When the reaction [C2H3O2]* + Mo(MeCp)(CO)2(NO) → [C2H3O2]Mo(MeCp)(CO)(NO)* + CO (Mo(MeCp)(CO)2(NO) = dicarbonyl(methylcyclopentadienyl)(nitrosyl)molybdenum) at a full inhibitor layer of acetic acid (bound by AcOH + NH2* → C2H3O2* + NH3; 4.3 per nm²), less one molecule per cell, on a-Si3N4 surface bearing 4.3 NH2 groups and 4.3 NH groups per nm² (supercell area of 1.16 nm²) is calculated with r2SCAN+rVV10 (remark: one patch of a glass that a learned potential made; the slab has a lower form), the reacting Mo-O distance at the transition state is 2.44 Å and the reacting Mo-C distance at the transition state is 2.44 Å. When the reaction [C2F3O2]* + Mo(CO)6 → [C2F3O2]Mo(CO)5* + CO at a full inhibitor layer of CF3COOH (bound by CF3COOH + OH* → C2O2F3* + H2O; 3.6 per nm²), less one molecule per cell, on amorphous Al2O3 surface with an OH density of 7.2 nm⁻² (supercell area of 1.11 nm²) is calculated with r2SCAN+rVV10 (remark: one patch of a glass that a learned potential made; the slab has a lower form), the reacting Mo-O distance at the transition state is 3.17 Å and the reacting Mo-C distance at the transition state is 3.47 Å. When the reaction Mo(CO)6 → Mo(CO)5* + CO at a full inhibitor layer of trimethoxy(propyl)silane (bound by Si(nPr)(OMe)3 + H* → SiC5H13O2* + CH4O; 2.8 per nm²), less one molecule per cell, on amorphous SiO2 surface with an OH density of 4.1 nm⁻² (supercell area of 1.45 nm²) is calculated with r2SCAN+rVV10 (remark: one patch of a glass that a learned potential made; the slab has a lower form), the reacting Mo-O distance at the transition state is 2.71 Å and the reacting Mo-C distance at the transition state is 2.80 Å. When the reaction MoCl5 → MoCl4* + Cl* at a full inhibitor layer of ethanol (bound by EtOH + OH* → C2H5O* + H2O; 4.7 per nm²) on amorphous Ta2O5 surface with an OH density of 4.7 nm⁻² (supercell area of 1.27 nm²) is calculated with r2SCAN+rVV10 (remark: an unconfirmed saddle; one patch of a glass that a learned potential made; the slab has a lower form), the reacting Mo-O distance at the transition state is 2.64 Å, the reacting Cl-Ta distance at the transition state is 2.70 Å, the reacting Mo-Cl distance at the transition state is 2.52 Å and the reacting O-Ta distance at the transition state is 2.04 Å. When the reaction MoO2Cl2 → MoOCl2* + O* at a full inhibitor layer of thiophene (bound by thiophene → C4H4S*; 2.6 per nm²) on bare Mo(110) slab (supercell area of 1.54 nm²) is calculated with r2SCAN+rVV10, the reacting Mo-O distance at the transition state (shorter of two) is 2.10 Å and the reacting Mo-O distance at the transition state (longer of two) is 3.15 Å. When the reaction MoO2Cl2 → MoO2Cl* + Cl* at a full inhibitor layer of ethanol (bound by EtOH + OH* → C2H5O* + H2O; 5.9 per nm²) on amorphous HfO2 surface with an OH density of 6.7 nm⁻² (supercell area of 1.19 nm²) is calculated with r2SCAN+rVV10 (remark: one patch of a glass that a learned potential made), the reacting Mo-O distance at the transition state is 1.82 Å, the reacting Cl-Hf distance at the transition state is 2.83 Å, the reacting Mo-Cl distance at the transition state is 2.98 Å and the reacting O-Hf distance at the transition state is 2.71 Å. We ran r2SCAN+rVV10 on the reaction [C5H7O2]* + MoO2Cl2 → Cl* + [C5H7O2]MoO2Cl* at a full inhibitor layer of acetylacetone (enol) (bound by Hacac + OH* → C5H7O2* + H2O; 3.0 per nm²), less one molecule per cell, on hydroxylated monoclinic ZrO2(-111) with 4.5 bridging OH nm⁻² (supercell area of 1.33 nm²) (remark: the reference layer relaxed to a lower form) and found that its reacting Mo-O distance at the transition state is 2.13 Å, its reacting Cl-Zr distance at the transition state is 2.60 Å and its reacting Mo-Cl distance at the transition state is 3.11 Å. We ran r2SCAN+rVV10 on the reaction [C2H3O2]* + MoF6 → F* + [C2H3O2]MoF5* at a full inhibitor layer of acetic acid (bound by AcOH → C2H3O2* + ½ H2; 5.6 per nm²), less one molecule per cell, on TiN(100) (clean surface) (supercell area of 1.78 nm²) and found that its reacting Mo-O distance at the transition state is 2.35 Å, its reacting F-Ti distance at the transition state is 1.78 Å and its reacting Mo-F distance at the transition state is 2.99 Å. We ran r2SCAN+rVV10 on the reaction [CH2O]* + Mo(NtBu)2(NMe2)2 → NMe2* + [CH2O]Mo(NtBu)2(NMe2)* (Mo(NtBu)2(NMe2)2 = bis(tert-butylimido)bis(dimethylamido)molybdenum) at a full inhibitor layer of trimethoxy(propyl)silane (bound by Si(nPr)(OMe)3 → SiC5H13O2* + CH2O* + ½ H2; 2.0 per nm²), less one molecule per cell, on bare W(110) slab (supercell area of 1.48 nm²) (remark: an unconfirmed saddle; the reference layer relaxed to a lower form) and found that its reacting Mo-O distance at the transition state is 2.10 Å, its reacting Mo-N distance at the transition state is 3.00 Å and its reacting N-W distance at the transition state is 2.12 Å. When the reaction MoO2Cl2 → MoOCl2* + O* at a full inhibitor layer of butylphosphonic acid (bound by BuPO3H2 → PC4H10O3* + ½ H2; 5.7 per nm²) on bare Ru(0001) slab (supercell area of 1.57 nm²) is calculated with r2SCAN+rVV10 (remark: an inhibitor lifts off the surface, over an unknown barrier; includes a rearrangement of the surface; other bonds change too; the inhibitors move aside, over an unknown barrier; the reference layer relaxed to a lower form), the reacting Mo-O distance at the transition state is 2.28 Å, the reacting Mo-Ru distance at the transition state is 2.62 Å and the reacting O-Ru distance at the transition state is 2.16 Å.